Q: What does PBEsol+DMFT give for Ga2Mn5Ge (No. 119) (-1% isotropic strain within the (001) plane) (remark: not the ground state)?
A: The highest long-lived on-site d-electron moment in the paramagnetic (PM) phase is 2.190 μ_B and the maximum instantaneous local moment of a d shell is 2.775 μ_B.

Q: What does PBEsol+DMFT give for WTiZr2N4 (No. 12)?
A: The highest long-lived on-site d-electron moment in the paramagnetic (PM) phase is 0.082 μ_B, the maximum instantaneous local moment of a d shell is 1.377 μ_B and the quasiparticle mass enhancement factor m*/m_b is 1.047.

Task: estimate the PBEsol+DMFT result for MoIrO5 (No. 38) (pressurized to 6 GPa).
Answer: highest long-lived on-site d-electron moment in the paramagnetic (PM) phase 0.084 μ_B, maximum instantaneous local moment of a d shell 1.580 μ_B and quasiparticle mass enhancement factor m*/m_b 1.036

Task: estimate the PBEsol+DMFT result for TiAsTe4 (No. 10).
Answer: highest long-lived on-site d-electron moment in the paramagnetic (PM) phase 0.000 μ_B, maximum instantaneous local moment of a d shell 1.545 μ_B and quasiparticle mass enhancement factor m*/m_b 1.037

Q: What does PBEsol+DMFT give for Co3Al2 (R-3m) (-1.6% uniaxial strain along [0001])?
A: The highest long-lived on-site d-electron moment in the paramagnetic (PM) phase is 0.501 μ_B, the maximum instantaneous local moment of a d shell is 1.464 μ_B and the quasiparticle mass enhancement factor m*/m_b is 1.860.

Task: estimate the PBEsol+DMFT result for CoIn2PbO6 (R3).
Answer: highest long-lived on-site d-electron moment in the paramagnetic (PM) phase 2.848 μ_B and maximum instantaneous local moment of a d shell 2.879 μ_B

Task: estimate the PBEsol+DMFT result for Ga2ZnCo9 (No. 123) (-3% isotropic strain within the (001) plane).
Answer: highest long-lived on-site d-electron moment in the paramagnetic (PM) phase 0.805 μ_B, maximum instantaneous local moment of a d shell 1.572 μ_B and quasiparticle mass enhancement factor m*/m_b 2.330

Task: estimate the PBEsol+DMFT result for La2Rh3Zn (R-3m).
Answer: highest long-lived on-site d-electron moment in the paramagnetic (PM) phase 0.044 μ_B, maximum instantaneous local moment of a d shell 1.179 μ_B and quasiparticle mass enhancement factor m*/m_b 1.083

Task: estimate the PBEsol+DMFT result for Mo3Nb2N5 (No. 187).
Answer: highest long-lived on-site d-electron moment in the paramagnetic (PM) phase 0.107 μ_B, maximum instantaneous local moment of a d shell 1.691 μ_B and quasiparticle mass enhancement factor m*/m_b 1.106

Task: estimate the PBEsol+DMFT result for Ti3Se2Te4 (No. 187).
Answer: highest long-lived on-site d-electron moment in the paramagnetic (PM) phase 0.081 μ_B, maximum instantaneous local moment of a d shell 1.509 μ_B and quasiparticle mass enhancement factor m*/m_b 1.103

Task: estimate the PBEsol+DMFT result for Al3Co3Ti2 (No. 99).
Answer: highest long-lived on-site d-electron moment in the paramagnetic (PM) phase 0.150 μ_B, maximum instantaneous local moment of a d shell 1.642 μ_B and quasiparticle mass enhancement factor m*/m_b 1.296

Task: estimate the PBEsol+DMFT result for Cu3MnTe4 (No. 215).
Answer: highest long-lived on-site d-electron moment in the paramagnetic (PM) phase 3.145 μ_B and maximum instantaneous local moment of a d shell 3.440 μ_B

Q: What does PBEsol+DMFT give for GaCoGe (No. 129) (-1.2% isotropic strain within the (001) plane)?
A: The highest long-lived on-site d-electron moment in the paramagnetic (PM) phase is 0.262 μ_B, the maximum instantaneous local moment of a d shell is 1.369 μ_B and the quasiparticle mass enhancement factor m*/m_b is 1.447.

Task: estimate the PBEsol+DMFT result for Cr3Ta2C2N3 (No. 156).
Answer: highest long-lived on-site d-electron moment in the paramagnetic (PM) phase 0.327 μ_B, maximum instantaneous local moment of a d shell 1.929 μ_B and quasiparticle mass enhancement factor m*/m_b 1.278

Task: estimate the PBEsol+DMFT result for RuCoMn3Ge3 (No. 182).
Answer: highest long-lived on-site d-electron moment in the paramagnetic (PM) phase 2.984 μ_B and maximum instantaneous local moment of a d shell 3.272 μ_B

Q: What does PBEsol+DMFT give for CuNiBa2As2 (No. 187) (same cell size and shape as Sr2NiCuAs2)?
A: The highest long-lived on-site d-electron moment in the paramagnetic (PM) phase is 0.180 μ_B, the maximum instantaneous local moment of a d shell is 0.944 μ_B and the quasiparticle mass enhancement factor m*/m_b is 1.383.